| Compound | Case | Method | Remark | Adsorption energy (negative if bound) [eV] |
|---|---|---|---|---|
| HfCp(NMe2)3 adsorbed on bare Si(100), with buckled dimers (p(2×2)) | associative (non-dissociative) adsorption at 0.85 nm⁻² | r²SCAN+rVV10 | this method missed its lab check; partly dissociated, with a bond stretched by over 18% | -3.26 |
| O3 adsorbed on α-quartz SiO2(0001) with 9.7 × 10¹⁴ geminal silanols per cm² | associative (non-dissociative) adsorption at 0.70 nm⁻² | RPBE-D3//r²SCAN+rVV10 | the same calculation in r2SCAN+rVV10 missed its lab check | -0.10 |
| clean alpha-phase Al2O3(0001) substrate after XeF2 adsorption | associative (non-dissociative) adsorption at 0.73 nm⁻² | HSE06-D3//r²SCAN+rVV10 | not checked against measurements; at best metastable, as a reacted form is lower in r2SCAN+rVV10 | -1.52 |